First-principles data

antipolar orthorhombic (Pbca) ZrO2 with V on 12.5% of the cation sites and N on 6.25% of the anion sites, stress-free, one quasi-random Zr28V4O60N4 cell; GGA-PBEsol (remark: not checked against measurements; the polar phase is strongly distorted; a more distorted form of the stress-free polar phase is lower); energy relative to the polar Pca21 phase 24.9 meV per formula unit
dissociation of adsorbed CH$_{3}$CH(CH$_{3}$)OH into CH$_{3}$CH(CH$_{3}$)O* and H* on Ru(0001) bearing 1.3 2,4-dimethylpentadienyl per nm², 1.59 nm² cell, dmpd: 2,4-dimethylpentadienyl; RPBE//rev-vdW-DF2 (remark: the reactant is unbound in this method, so this means little); activation barrier from the adsorbed reactant 0.73 eV
MgO (Fm-3m), Ga on Mg's site next to a vacancy of O, charge +1, atom: Ga with 5 O at 2.13 to 2.22 Å, part of the defect; HSE06 ΔSCF on r2SCAN geometries (remark: such values missed their lab check, which had only other elements); core-level Ga 2p binding-energy shift (relative to Ga on Mg's site at charge +1) -0.63 eV
α-quartz SiO$_{2}$, complex of interstitial hydrogen and a substitutional aluminum impurity at the silicon site, net magnetization 1 μB (q = -1), 0 μB (q = -2); HISS (remark: one charge is never the lowest (negative U); the pair isn't bound at some charges; such values missed their lab check); vertical photoionization energy (electron release from charge -2) 5.12 eV; vertical emission energy if radiative (hole capture at charge -2) 3.85 eV
short-circuited Mo(110)/HfO$_{2}$(001)/Mo(110) capacitor with a polar Pca2_1 film, 8 cation planes thick, bcc Mo strained to fit the film, abrupt single-domain model, polarization counted from cubic fluorite, with 1/2 H added for each outermost cation at its top interface, polarized away from the top interface; r2SCAN+rVV10 (remark: not checked against measurements); out-of-plane polarization in the film's middle as a share of the bulk's 108 %
zinc-blende BN, substitutional vanadium impurity at the boron site, charge -1, spin 3/2, about C3v symmetry, nucleus: N with 4 B at 1.56 to 1.59 Å, 3.01 Å from the atom with the most spin, mean of 3 alike; r2SCAN on HSE06 geometries; quadrupole coupling eQVzz/h of ¹⁴N 0.23 MHz; net spin on the atom (in its Voronoi cell) 0.004 electrons
clean GaAs (111)A substrate with the (2×2) surface structure, reaction Sb(CH3)3(g) → Sb(CH3)2* + CH3* (dissociative adsorption; Sb(CH3)2 goes to the Ga atom and CH3 to the As atom) at two bonded surface atoms (bare Ga and bare As), 1.66 nm² surface cell; rev-vdW-DF2//r2SCAN+rVV10 (remark: r2SCAN+rVV10 missed its lab check on barriers; a structure isn't fully relaxed); activation barrier (from the adsorbed state) 2.33 eV; transition-state energy (relative to the separated reactants) 1.69 eV; reverse barrier 1.74 eV
bilayer of GaSe-type Ga2SeTe (Te-Ga-Ga-Se from the bottom) on SnSe2 sliding from AbC AccA to AbC BaaB stacking, bottom-up stacking notation, uppercase anions, strained into a commensurate 1×1 cell; DFT-LDA (remark: not checked against measurements); lattice constant 3.819 Å
clean InAs(001) with the β2(2×4) reconstruction, reaction H2S(g) → SH* + H* (dissociative adsorption) at the two atoms of one dimer (bare As and bare As), at a top dimer, A$_{cell}$ = 2.96 nm²; r2SCAN+rVV10 (remark: the saddle may be that of another motion); zero-point correction to the activation barrier (from an intermediate) 0.00 eV; zero-point correction to the transition-state energy (relative to the separated reactants) 0.04 eV
one HF molecule on free-standing graphene with a V$_{2}$ defect whose 4 edge carbons are exchanged for N; transition-state theory on rev-vdW-DF2 on r2SCAN+rVV10 geometries (remark: not checked against measurements; rough, by a factor of ten or more; no tunnelling); log10 of the rate of crossing the barrier through the sheet in s⁻¹ (per opening, from the gas at 1 bar, 25 °C) -44.6; log10 of the rate of crossing the barrier through the sheet in s⁻¹ (per opening, from the gas at 1 bar, 400 °C) -17.2
A-La$_{2}$O$_{3}$, complex of a substitutional germanium impurity at the lanthanum site and a substitutional fluorine impurity at the oxygen site, charge +1, spin 1/2, on the O site with 6 La at a mean 2.73 Å, about Cs symmetry, nucleus: La with 7 O at 2.34 to 2.70 Å, 3.48 Å from the atom with the most spin; DD-PBE0 on HSE06 geometries (remark: this charge is never the stable one; the isotropic part lacks core polarization); isotropic ¹³⁹La hyperfine coupling a 16.1 MHz; axial ¹³⁹La hyperfine coupling b (A∥ = a + 2b) 0.61 MHz
HfZrO4 (Pc), Y on Hf's site next to Y on Zr's site, polar orthorhombic phase, Hf and Zr in alternate (001) planes, charge -1, spin 1/2, about C1 symmetry, nucleus: Zr with 7 O at 1.98 to 2.26 Å, 3.09 Å from the atom with the most spin; HSE (remark: this charge is never the stable one); quadrupole coupling eQVzz/h of ⁹¹Zr 26.1 MHz; field-gradient asymmetry η 0.48; net spin on the atom (in its Voronoi cell) -0.006 electrons; net s spin on the atom (in its PAW sphere) -0.001 electrons; net d spin on the atom (in its PAW sphere) -0.004 electrons
wurtzite AlN (#186), complex of a substitutional sulfur impurity at the nitrogen site and a substitutional lithium impurity at the aluminum site, charge +2, spin 3/2, about C3v symmetry, nucleus: S with 3 Al at 2.27 Å and 1 Li at 2.30 Å, part of the defect, 2.98 Å from the atom with the most spin; HSE (remark: the ground state is unsure; the isotropic part lacks core polarization); principal ³³S hyperfine value (smallest in size) 22.5 MHz; principal ³³S hyperfine value (middle in size) 22.5 MHz; principal ³³S hyperfine value (largest in size) 31.3 MHz
GaN(10-10) (clean surface), F atom (bonded to Xe, and to Ga of the surface) of intact adsorbed XeF2, at a coverage of 1.01/nm²; HSE06 ΔSCF on r2SCAN+rVV10 geometries (remark: not checked against measurements; at best metastable, as a reacted form is lower; less sure, as electrons probably drifted into a level that the hole pulls down); core-level F 1s binding-energy shift (relative to F bonded to Xe in gaseous XeF2) -1.48 eV
gas-phase abstraction Al(CH$_{3}$CH(CH$_{3}$)O)(CH$_{3}$)$_{2}$ + Cl → Al(CH$_{3}$C(CH$_{3}$)O)(CH$_{3}$)$_{2}$ + HCl; CCSD(T)//ωB97X-D3(BJ); reaction enthalpy at 298 K -37.0 kJ/mol
m-HfO$_{2}$, complex of a substitutional lutetium impurity at the hafnium site and a substitutional lanthanum impurity at the hafnium site, charge -1, spin 1/2, about C1 symmetry, nucleus: O with 1 Hf at 2.07 Å, 1 O at 2.13 Å, 1 Lu at 2.14 Å and 1 La at 2.30 Å, with the most spin; HSE (remark: this charge is never the stable one); principal ¹⁷O hyperfine value (smallest in size) 32.4 MHz; principal ¹⁷O hyperfine value (middle in size) 33.7 MHz; principal ¹⁷O hyperfine value (largest in size) -231 MHz; core-polarization part of the isotropic ¹⁷O hyperfine coupling 75.6 MHz